First-principles data

aqueous reaction HF + H3FO6Si4 (SMILES F[Si]12O[SiH]3O[SiH](O[SiH](O3)O1)O2) → H4F2O6Si4 (SMILES O[SiH]1O[SiH]2O[SiH](O1)O[Si](F)(F)O2), undissociated solutes at 1 mol L⁻¹ in pure water, no explicit solvent molecules; DLPNO-CCSD(T)/CBS//B3LYP-D4 plus ωB97M-V/SMD solvation (remark: checked against only a few measurements; the continuum hydrates HF too weakly); G(products) − G(reactants) at 25 °C: -84.5 kJ/mol